Computed values

Mg2In3Sn4 (space group C2/m)
functional: DFT (r2SCAN)
ΔEf: 0.02 eV atom⁻¹